Computed values

[GGA-PBEsol] bulk diffusion of Ru in Cu (remark: the same calculation in r2SCAN missed its lab check): Q_d, including any defect formation = 2.56 eV
[GGA-PBEsol] grain boundary diffusion of S along the Σ5 (310)[001] symmetric tilt grain boundary in fcc Rh (remark: the same calculation in r2SCAN missed its lab check): sum of migration energy along [001] and any defect formation energy = 1.43 eV, sum of migration energy along [1-30] and any defect formation energy = 1.43 eV, change in diffusion activation energy from bulk to boundary (direction of lowest activation energy) = -1.07 eV, activation energy in the easiest direction minus the bulk value, plus the segregation energy = -2.98 eV